formula & space group & system & theory & remark & result \\
\hline
LaPt5P & P4/mmm & - & r2SCAN & - & density of states within about 0.2 eV of the Fermi level 0.360 states/eV per atom \\
TiNi$_3$ & Pm$\bar{3}$m & same cell size and shape as TiRh$_3$ & r2SCAN & - & density of states within about 0.2 eV of the Fermi level 0.635 states/eV per atom; mean Fermi velocity 1.513 10⁵ m/s; largest spin moment on one atom 0.000 μB \\
ScZrCu$_2$Ga$_2$ & P$\bar{6}$m2 & - & r²SCAN+D3(BJ)+SOC & - & density of states within about 0.2 eV of the Fermi level 0.680 states/eV per atom \\
Cu$_2$ZnSnSe$_3$Te & Cm & +2.4% equibiaxial strain in (001), other strain components zero & r2SCAN & - & density of states within about 0.2 eV of the Fermi level 0.062 states/eV per atom; energy relative to the unstrained cell 10.89 meV/atom; mean in-plane stress, positive in tension 2.805 GPa \\
Zr2S & P63/mmc & +1.5% uniaxial strain along [0001] & PBEsol & - & density of states within about 0.2 eV of the Fermi level 0.491 states/eV per atom; energy relative to the unstrained cell 2.976 meV/atom; uniaxial stress, positive in tension 3.068 GPa \\
Ba$_2$RuZnO$_6$ & Fm$\bar{3}$m & uniaxial [111] strain of -2% & PBEsol+SOC & not the ground state & density of states within about 0.2 eV of the Fermi level 0.524 states/eV per atom; largest spin moment on one atom 1.173 μB; largest orbital moment on one atom, in size 0.054 μB \\
C15 NbCr2 & Fd-3m & -1.2% uniaxial strain along [110] & PBEsol & - & density of states within about 0.2 eV of the Fermi level 1.155 states/eV per atom; energy relative to the unstrained cell 1.151 meV/atom; uniaxial stress, positive in tension -2.313 GPa \\
SrCd$_4$ & I4/mmm & - & TASK & - & density of states within about 0.2 eV of the Fermi level 0.458 states/eV per atom \\
RuRh$_3$Ga$_4$ & P4/mmm & - & WC & - & density of states within about 0.2 eV of the Fermi level 0.261 states/eV per atom \\
NiAgIn$_4$ & P4/mmm & - & HSE06 & - & density of states within about 0.2 eV of the Fermi level 0.302 states/eV per atom \\
ScRhNiCd & F$\bar{4}$3m & - & r²SCAN+rVV10 & - & density of states within about 0.2 eV of the Fermi level 0.568 states/eV per atom; mean Fermi velocity 3.580 10⁵ m/s \\
CoB & Cmcm & - & vdW-DF-cx & - & density of states within about 0.2 eV of the Fermi level 0.363 states/eV per atom; mean Fermi velocity 3.157 10⁵ m/s \\
LaCu$_2$Ge$_2$ & I4/mmm & - & HISS & - & density of states within about 0.2 eV of the Fermi level 0.206 states/eV per atom \\
LaZnAl & Imm2 & +2% equibiaxial strain in (001), other strain components zero & PBEsol & - & density of states within about 0.2 eV of the Fermi level 0.506 states/eV per atom; energy relative to the unstrained cell 8.149 meV/atom; mean in-plane stress, positive in tension 2.811 GPa \\
Hf$_2$ZrC$_2$ & R$\bar{3}$m & - & WC & - & density of states within about 0.2 eV of the Fermi level 0.449 states/eV per atom \\
Ti$_6$In$_2$P & P$\bar{6}$2m & - & MS2 & - & density of states within about 0.2 eV of the Fermi level 0.776 states/eV per atom \\
A15 Ta$_3$Sn & - & -1.5% strain along [111], no Poisson relaxation & HSE06 & doubtful: the k-mesh, or the interpolation on it, may be too coarse & density of states within about 0.2 eV of the Fermi level 0.842 states/eV per atom \\
PtCu$_2$Al & F$\bar{4}$3m & - & LAK & - & density of states within about 0.2 eV of the Fermi level 0.310 states/eV per atom; mean Fermi velocity 10.44 10⁵ m/s \\
VAl & Cmmm & - & HSE06 & - & density of states within about 0.2 eV of the Fermi level 0.348 states/eV per atom; mean Fermi velocity 5.501 10⁵ m/s \\
NbWGeC3 & P3m1 & - & r²SCAN+rVV10 & - & density of states within about 0.2 eV of the Fermi level 0.393 states/eV per atom \\
Ta$_3$Mo & P4/nmm & - & HSE12+SOC & - & density of states within about 0.2 eV of the Fermi level 0.797 states/eV per atom \\
W$_3$Mo$_5$ & P4mm & same cell size and shape as Ta$_3$Mo$_5$ & r2SCAN & doubtful & density of states within about 0.2 eV of the Fermi level 0.474 states/eV per atom \\
AgSn & Cmcm & - & r2SCAN & - & density of states within about 0.2 eV of the Fermi level 0.357 states/eV per atom; Drude plasma energy (mean over directions) 7.538 eV; resistivity times mean free path, ρλ (mean over directions) 10.54 10⁻¹⁶ Ω m² \\
Al$_2$Sc$_2$Zr & I4/mmm & - & AM05 & - & density of states within about 0.2 eV of the Fermi level 0.941 states/eV per atom \\